* monoclinic NiBi<sub>4</sub>S<sub>7</sub> [C2/m, monoclinic]: r²SCAN 6s-projected electron count per Bi site in the occupied bands 1.9, Bi 6s-band center vs. VBM (occupied states) -10.20 eV, 6p-projected electron count per Bi site in the occupied bands 2.2, 3d-projected electron count per Ni site in the occupied bands 8.4, Ni 3d-band center vs. VBM (occupied states) -2.42 eV, 3p-projected electron count per S site in the occupied bands 4.7
* hexagonal CuNi<sub>3</sub>Sc<sub>2</sub> [P6<sub>3</sub>/mmc, hexagonal]: r²SCAN 3d-projected electron count per Sc site in the occupied bands 1.9, centre of gravity of the occupied Sc 3d states with respect to the Fermi energy -2.30 eV, 3d-projected electron count per Ni site in the occupied bands 8.9, centre of gravity of the occupied Ni 3d states with respect to the Fermi energy -2.03 eV, 3d-projected electron count per Cu site in the occupied bands 9.7, centre of gravity of the occupied Cu 3d states with respect to the Fermi energy -3.49 eV
* tetragonal ordered Hg<sub>0.5</sub>Cd<sub>0.5</sub>Se [P-4m2, tetragonal]: r²SCAN+rVV10 5d-projected electron count per Hg site in the occupied bands 10, Hg 5d-band center vs. VBM (occupied states) -6.43 eV, 4d-projected electron count per Cd site in the occupied bands 10, Cd 4d-band center vs. VBM (occupied states) -8.10 eV, 4p-projected electron count per Se site in the occupied bands 5.1, Se 4p-band center vs. VBM (occupied states) -2.27 eV
* π-erbium orthoborate: r²SCAN 5d-projected electron count per Er site in the occupied bands 1.1, Er 5d-band center vs. VBM (occupied states) -2.73 eV, 2p-projected electron count per B site in the occupied bands 1.0, B 2p-band center vs. VBM (occupied states) -5.10 eV, 2p-projected electron count per O site in the occupied bands 4.9, O 2p-band center vs. VBM (occupied states) -2.48 eV
* monoclinic RuAc<sub>3</sub>O<sub>8</sub> [C2/m, monoclinic]: r²SCAN 2p-projected electron count per O site in the occupied bands 4.6, O 2p-band center vs. VBM (occupied states) -2.24 eV
* triclinic TcCu<sub>2</sub>KCl<sub>8</sub> [P-1, triclinic]: r²SCAN+U+rVV10 3p-projected electron count per K site in the occupied bands 6.0, K 3p-band center vs. VBM (occupied states) -12.49 eV, 3d-projected electron count per Cu site in the occupied bands 9.6, Cu 3d-band center vs. VBM (occupied states) -2.65 eV, 4d-projected electron count per Tc site in the occupied bands 5.1, Tc 4d-band center vs. VBM (occupied states) -3.31 eV
* Nb2VS4 [C2/m]: r²SCAN 4d-projected electron count per Nb site in the occupied bands 4.1, centre of gravity of the occupied Nb 4d states with respect to the Fermi energy -3.16 eV, 3d-projected electron count per V site in the occupied bands 3.7, centre of gravity of the occupied V 3d states with respect to the Fermi energy -2.14 eV, 3p-projected electron count per S site in the occupied bands 4.5, centre of gravity of the occupied S 3p states with respect to the Fermi energy -4.36 eV
* BaIrBi3 [Pmn21]: r²SCAN+rVV10 5p-projected electron count per Ba site in the occupied bands 6.0, centre of gravity of the occupied Ba 5p states with respect to the Fermi energy -13.97 eV, 5d-projected electron count per Ir site in the occupied bands 8.3, centre of gravity of the occupied Ir 5d states with respect to the Fermi energy -2.65 eV, 6s-projected electron count per Bi site in the occupied bands 1.8, centre of gravity of the occupied Bi 6s states with respect to the Fermi energy -11.13 eV
* hexagonal LaAg<sub>3</sub>(CN)<sub>6</sub>·3H<sub>2</sub>O [P6<sub>3</sub>/mcm, hexagonal]: r²SCAN+rVV10 2p-projected electron count per C site in the occupied bands 2.5, C 2p-band center vs. VBM (occupied states) -3.65 eV, 2p-projected electron count per O site in the occupied bands 4.9, O 2p-band center vs. VBM (occupied states) -4.96 eV, 2p-projected electron count per N site in the occupied bands 3.6, N 2p-band center vs. VBM (occupied states) -3.56 eV
* triclinic Hg<sub>2</sub>ZnO<sub>6</sub>Se [P-1, triclinic]: r²SCAN 2p-projected electron count per O site in the occupied bands 5.0, O 2p-band center vs. VBM (occupied states) -2.83 eV
* LiPrPtSn [F-43m]: r²SCAN 5p-projected electron count per Sn site in the occupied bands 3.1, Sn 5p-band center vs. VBM (occupied states) -2.31 eV
* Ga2Se2S [Cc]: r²SCAN 4s-projected electron count per Ga site in the occupied bands 1.0, Ga 4s-band center vs. VBM (occupied states) -7.68 eV, 4p-projected electron count per Ga site in the occupied bands 1.7, 4p-projected electron count per Se site in the occupied bands 4.4, Se 4p-band center vs. VBM (occupied states) -2.71 eV, 3p-projected electron count per S site in the occupied bands 4.5
* triclinic C<sub>6</sub>H<sub>9</sub>F<sub>6</sub>NdO<sub>9</sub> [P-1, triclinic]: r²SCAN+rVV10 2p-projected electron count per O site in the occupied bands 4.8, O 2p-band center vs. VBM (occupied states) -2.96 eV, 2p-projected electron count per F site in the occupied bands 5.2, F 2p-band center vs. VBM (occupied states) -4.60 eV
* tetragonal TiCrPtO<sub>6</sub> [P4<sub>2</sub>nm, tetragonal]: r²SCAN 2p-projected electron count per O site in the occupied bands 4.9, centre of gravity of the occupied O 2p states with respect to the Fermi energy -4.11 eV
* hexagonal IrRhMg<sub>4</sub>Si<sub>2</sub> [P-6m2, hexagonal]: r²SCAN 4d-projected electron count per Rh site in the occupied bands 8.7, centre of gravity of the occupied Rh 4d states with respect to the Fermi energy -2.91 eV, 5d-projected electron count per Ir site in the occupied bands 8.4, centre of gravity of the occupied Ir 5d states with respect to the Fermi energy -3.14 eV, 3p-projected electron count per Si site in the occupied bands 3.4, centre of gravity of the occupied Si 3p states with respect to the Fermi energy -3.52 eV
* double perovskite IrCaBa<sub>2</sub>O<sub>6</sub>: r²SCAN 5p-projected electron count per Ba site in the occupied bands 5.9, Ba 5p-band center vs. VBM (occupied states) -11.48 eV, 5d-projected electron count per Ir site in the occupied bands 6.0, Ir 5d-band center vs. VBM (occupied states) -5.13 eV, 2p-projected electron count per O site in the occupied bands 5.1, O 2p-band center vs. VBM (occupied states) -2.64 eV
* orthorhombic Pd<sub>3</sub>CoAs<sub>2</sub> [Ibam, orthorhombic]: r²SCAN 3d-projected electron count per Co site in the occupied bands 8.0, centre of gravity of the occupied Co 3d states with respect to the Fermi energy -2.21 eV, 4d-projected electron count per Pd site in the occupied bands 9.2, centre of gravity of the occupied Pd 4d states with respect to the Fermi energy -3.51 eV, 4s-projected electron count per As site in the occupied bands 1.6, centre of gravity of the occupied As 4s states with respect to the Fermi energy -12.50 eV
* monoclinic MnRbIBr<sub>2</sub> [P2<sub>1</sub>/m, monoclinic]: r²SCAN+U+rVV10 4p-projected electron count per Br site in the occupied bands 5.6, Br 4p-band center vs. VBM (occupied states) -1.72 eV
* monoclinic C<sub>12</sub>H<sub>14</sub>Br<sub>2</sub>CdN<sub>2</sub> [P2<sub>1</sub>/c, monoclinic]: r²SCAN+rVV10 2p-projected electron count per N site in the occupied bands 3.5, N 2p-band center vs. VBM (occupied states) -4.10 eV, 1s-projected electron count per H site in the occupied bands 0.7, H 1s-band center vs. VBM (occupied states) -5.44 eV, 4d-projected electron count per Cd site in the occupied bands 10, Cd 4d-band center vs. VBM (occupied states) -6.78 eV
* monoclinic Ga<sub>2</sub>Zn<sub>5</sub>Mn<sub>4</sub> [P2/m, monoclinic]: r²SCAN 3d-projected electron count per Mn site in the occupied bands 5.7, centre of gravity of the occupied Mn 3d states with respect to the Fermi energy -2.97 eV, 3d-projected electron count per Zn site in the occupied bands 10, centre of gravity of the occupied Zn 3d states with respect to the Fermi energy -7.64 eV, 4s-projected electron count per Ga site in the occupied bands 1.3, centre of gravity of the occupied Ga 4s states with respect to the Fermi energy -7.26 eV
* monoclinic yttrium hydroxysulfate (Y(SO<sub>4</sub>)(OH)) [P2<sub>1</sub>/c, monoclinic]: r²SCAN 4d-projected electron count per Y site in the occupied bands 1.1, Y 4d-band center vs. VBM (occupied states) -3.58 eV, 1s-projected electron count per H site in the occupied bands 0.3, H 1s-band center vs. VBM (occupied states) -5.11 eV, 3p-projected electron count per S site in the occupied bands 1.2, S 3p-band center vs. VBM (occupied states) -6.20 eV
* monoclinic Zn<sub>3</sub>Co<sub>2</sub>Zr<sub>2</sub> [C2/m, monoclinic]: r²SCAN 4d-projected electron count per Zr site in the occupied bands 3.4, centre of gravity of the occupied Zr 4d states with respect to the Fermi energy -2.13 eV, 3d-projected electron count per Co site in the occupied bands 7.9, centre of gravity of the occupied Co 3d states with respect to the Fermi energy -2.19 eV, 3d-projected electron count per Zn site in the occupied bands 9.9, centre of gravity of the occupied Zn 3d states with respect to the Fermi energy -7.44 eV
* tetragonal AuCuCaP [P4/nmm, tetragonal]: r²SCAN 3d-projected electron count per Cu site in the occupied bands 9.7, centre of gravity of the occupied Cu 3d states with respect to the Fermi energy -3.19 eV, 5d-projected electron count per Au site in the occupied bands 9.8, centre of gravity of the occupied Au 5d states with respect to the Fermi energy -4.27 eV, 3p-projected electron count per P site in the occupied bands 4.5, centre of gravity of the occupied P 3p states with respect to the Fermi energy -3.04 eV
* triclinic PuRb<sub>5</sub>O<sub>4</sub> [P-1, triclinic]: r²SCAN+rVV10 4p-projected electron count per Rb site in the occupied bands 5.9, Rb 4p-band center vs. VBM (occupied states) -12.33 eV, 6d-projected electron count per Pu site in the occupied bands 1.4, Pu 6d-band center vs. VBM (occupied states) -3.31 eV, 5f-projected electron count per Pu site in the occupied bands 4.9, Pu 5f-band center vs. VBM (occupied states) -0.98 eV
* trigonal RbYSe<sub>2</sub>O<sub>8</sub> [P-3m1, trigonal]: r²SCAN 4p-projected electron count per Rb site in the occupied bands 6.0, Rb 4p-band center vs. VBM (occupied states) -7.75 eV, 4d-projected electron count per Y site in the occupied bands 1.2, Y 4d-band center vs. VBM (occupied states) -3.25 eV, 4p-projected electron count per Se site in the occupied bands 1.4, Se 4p-band center vs. VBM (occupied states) -5.13 eV
* monoclinic Sn<sub>2</sub>CeTlBr<sub>8</sub> [P2/m, monoclinic]: r²SCAN+U 6s-projected electron count per Tl site in the occupied bands 2.0, Tl 6s-band center vs. VBM (occupied states) -3.71 eV, 6p-projected electron count per Tl site in the occupied bands 0.8, 5d-projected electron count per Ce site in the occupied bands 1.6, 4f-projected electron count per Ce site in the occupied bands 1.2, Ce 4f-band center vs. VBM (occupied states) -0.11 eV
* Ti2Au3Zn3 [R3m]: r²SCAN 3d-projected electron count per Ti site in the occupied bands 3.2, centre of gravity of the occupied Ti 3d states with respect to the Fermi energy -2.04 eV, 5d-projected electron count per Au site in the occupied bands 9.6, centre of gravity of the occupied Au 5d states with respect to the Fermi energy -5.39 eV, 3d-projected electron count per Zn site in the occupied bands 10, centre of gravity of the occupied Zn 3d states with respect to the Fermi energy -7.74 eV
* tetragonal potassium hexafluoroantimonate [P4<sub>2</sub>/mcm, tetragonal]: r²SCAN 2p-projected electron count per F site in the occupied bands 5.6, F 2p-band center vs. VBM (occupied states) -1.23 eV
* tetragonal Mg<sub>2</sub>La<sub>3</sub> [I4/mmm, tetragonal]: r²SCAN 5d-projected electron count per La site in the occupied bands 2.6, centre of gravity of the occupied La 5d states with respect to the Fermi energy -1.03 eV, 4f-projected electron count per La site in the occupied bands 0.1, centre of gravity of the occupied La 4f states with respect to the Fermi energy -0.61 eV
* monoclinic K<sub>2</sub>SiH<sub>2</sub>F<sub>4</sub> [C2/m, monoclinic]: r²SCAN 2p-projected electron count per F site in the occupied bands 5.7, F 2p-band center vs. VBM (occupied states) -3.48 eV
* monoclinic NbCrS<sub>4</sub> [P2/m, monoclinic]: r²SCAN+rVV10 3d-projected electron count per Cr site in the occupied bands 4.8, centre of gravity of the occupied Cr 3d states with respect to the Fermi energy -2.31 eV, 4d-projected electron count per Nb site in the occupied bands 3.8, 3p-projected electron count per S site in the occupied bands 4.5, centre of gravity of the occupied S 3p states with respect to the Fermi energy -2.99 eV
* trigonal Zn<sub>2</sub>LaLiGe<sub>2</sub> [P-3m1, trigonal]: r²SCAN 5d-projected electron count per La site in the occupied bands 2.3, centre of gravity of the occupied La 5d states with respect to the Fermi energy -2.75 eV, 4f-projected electron count per La site in the occupied bands 0.2, centre of gravity of the occupied La 4f states with respect to the Fermi energy -1.62 eV, 3d-projected electron count per Zn site in the occupied bands 10, centre of gravity of the occupied Zn 3d states with respect to the Fermi energy -7.86 eV